First-principles data

wurtzite GaN in P63mc, Li on Ga's site next to Mn on Ga's site, charge 0, spin 1, about Cs symmetry, nucleus: Ga with 4 N at 1.93 to 2.01 Å, 3.2 Å from the atom with the most spin, mean of 2 alike by HSE06 => ⁶⁹Ga quadrupole coupling constant 20.1 MHz, EFG asymmetry (Vxx − Vyy)/Vzz 0.20, net unpaired spin inside the atomic Voronoi polyhedron 0.008 electrons, l = 0 projected spin population in the atom's PAW sphere 0.003 electrons, integrated p spin density inside the atomic PAW sphere 0.006 electrons
monoclinic gallium(III) oxide, Zn_Ga–Mg_Ga pair, charge 0, spin 1, on the Ga site with 4 O at a mean 1.84 Å and the Ga site with 6 O at a mean 2.00 Å, about C1 symmetry, nucleus: Ga with 4 O at 1.81 to 1.89 Å, 1.89 Å from the atom with the most spin by r2SCAN on HSE06 geometries (remark: the ground state is unsure) => ⁶⁹Ga quadrupole coupling constant 24.2 MHz, net unpaired spin inside the atomic Voronoi polyhedron -0.007 electrons